compound & space group & case & functional & remark & result \\
\hline
a-InZnO (In:Zn = 2:1) & - & O atom (bonded to 3 In and 1 Zn; to 2 In and 1 Zn without the defect; 3.04 Å from the defect) at an O vacancy (charge +2; the missing O was bonded to 3 In; nearest metals In at 2.1 Å, In at 2.5 Å, In at 2.8 Å, Zn at 3.0 Å and Zn at 3.3 Å) & DFT-r2SCAN & not checked against measurements; a learned potential made the glass; includes a lasting rearrangement of the glass; without the cell's charged background, about 0.2 eV higher per unit of positive charge; with the core hole its sign may differ & O 1s binding energy shift in the initial-state approximation, relative to the O mean in the pristine film 0.36 eV; defect-induced initial-state shift in the O 1s binding energy of the same atom 0.45 eV \\
CaMgSi$_2$O$_6$ glass & - & reaction Ca-O + H2 → Ca-H + H-O of one molecule with one Ca-O bond, at one 2.45 Å bond picked for a low product, with the attacked Ca bonded to 5 O, and the leaving O to 1 Si, 1 Mg and 1 Ca at angles of 98° and 137° to the bond, in the product & r2SCAN+rVV10 & a learned potential made the glass; other bonds change too & Ca(attacked)–O(leaving) distance 3.27 Å; distance of the molecule's attacking hydrogen atom from the attacked calcium atom 2.22 Å; distance between the attacking H of the molecule and the transferred H 2.89 Å; distance between the leaving O and the transferred H 0.98 Å \\
diffusion of the interstitial C in bulk tetragonal MoSi2 & - & - & RPBE & the same calculation in r2SCAN missed its lab check & barrier to migration 0.36 eV \\
baddeleyite-type hafnium oxide & - & defect pair of a Sn atom occupying a Hf lattice site and an Al atom occupying a Hf lattice site ($\mathrm{Sn_{Hf}}$–$\mathrm{Al_{Hf}}$), charge 0, spin 1/2, about C1 symmetry, nucleus: Sn with 7 O at 2.03 to 2.37 Å, part of the defect, 2.28 Å from the atom with the most spin & r2SCAN on HSE06 geometries & a lower, rearranged state exists & N↑ − N↓ in the atom's Voronoi cell -0.006 electrons \\
polar orthorhombic (Pca21) HfO2 with Ba on 3.12% of the cation sites and W on 3.12% of the cation sites & - & stress-free, one quasi-random Hf30BaWO64 cell & DFT-r2SCAN & not checked against measurements & average ion-clamped dielectric constant ε$_∞$ 4.77 \\
o-Hf$_{0.5}$Zr$_{0.5}$O$_2$ (Pca2₁, polar) & - & epitaxial constraint: polar phase (011), biaxial strain 0%, orientation of lowest energy for this phase, 1 SQS, Hf$_{16}$Zr$_{16}$O$_{64}$ & DFT-r2SCAN & not checked against measurements & shortest pseudocubic lattice parameter 5.051 Å; second-longest pseudocubic lattice parameter 5.078 Å; longest pseudocubic lattice parameter 5.267 Å \\
titanium disilicide (TiSi$_2$) & Cmcm, orthorhombic & Ar interstitial ($\mathrm{Ar_{i}}$), p(Ar) = 1 bar, compound formation neglected & PBEsol on rescaled r2SCAN geometries & not checked against measurements; the lowest interstitial has a host atom off its site, which may take a high barrier to reach; the small cell strains the interstitial, raising its energy & common logarithm of the equilibrium Ar-to-host atom ratio in solid solution at 100 °C -150.4; common logarithm of the equilibrium Ar-to-host atom ratio in solid solution at 400 °C -86.5; common logarithm of the equilibrium Ar-to-host atom ratio in solid solution at 800 °C -56.8 \\
clean (10-10) facet of wurtzite-phase ZnO & - & reaction AlMe2(OiPr) → AlMe(OiPr)* + Me* (dissociative adsorption), 1.34 nm² supercell & RPBE//r2SCAN+rVV10 & not checked against measurements & adsorption energy before reaction (negative if bound) -1.44 eV; energy of reaction, from isolated reactants to product -1.97 eV \\
Ti(N(CH3)2)Cl2 adsorbed on Si/Ti-terminated Ti5Si3(0001) & - & - & rev-vdW-DF2 & this method missed its lab check; the program warned about an electronic state & formation energy w.r.t. Ti(s) + CH$_4$(g) + NH$_3$(g) + HCl(g) + H$_2$(g) -4.54 eV \\
niobium arsenide (NbAs) & I4$_1$md, tetragonal & substrate-free layer, 1.13 nm thick, parallel to the (112) plane, asymmetric slab of 10 atomic layers, ordered F adlayer of 3.2 atoms/nm² on the Nb-terminated top surface, T = 300 K, transport along [11-1] & PBEsol + non-self-consistent spin-orbit coupling on rescaled r2SCAN geometries & not checked against measurements; functionals differ widely on its moments & ballistic conductance per unit width G/W 2.96 G₀/nm; ballistic conductance normalised to cross-sectional area 0.204 ×10¹⁵ S/m²; bulk-normalized ballistic conductance per area 7.13; fraction of bulk conductivity at the same constant scattering time 4.42 \\
tetragonal strontium titanate & - & Os atom occupying a Ti lattice site ($\mathrm{Os_{Ti}}$), total magnetization (μB): 2 for q = +2, 3 for q = +1 & DFT-HSE06 & the carrier changes its orbital on the way; depends on the cell's size; may include a distortion of the host itself; from an extrapolated curve; such barriers missed their lab check, and real ones can be far lower & classical thermal barrier for hole capture from the 1D configuration-coordinate model, starting charge state +1 0.05 eV \\
adsorbate-free Mo(110) & - & N atom (in C4H12N2Ti; bonded to 2 C and Ti) of the adsorbed product of the step Ti(NMe2)3* → Ti(NMe2)2* + NMe2* (earlier: Ti(NMe2)4 dissociates at its bond to NMe2), θ = 0.89 nm⁻² & RPBE ΔSCF on r2SCAN+rVV10 geometries & not checked against measurements; the product may have lower forms; the hole is probably overscreened in this small cell & N 1s binding energy shift with respect to N bound to 2 C and one Ti in gas-phase TDMAT (work function of the adsorbate-free surface added) -0.41 eV \\